tetragonal Al2 Gd2 O7 Sr1 [I4/mmm] / TASK / computed E_g^dir − E_g (TASK) 0.44 eV
tetragonal C1 N2 Zn1 [I4̄2d] / TASK / computed E_g^dir − E_g (TASK) 0.02 eV
KTlTe2 [I-4] / TASK / computed E_g^dir − E_g (TASK) 0.11 eV
Lu3ScO6 [R3] / TASK / computed E_g^dir − E_g (TASK) 0.14 eV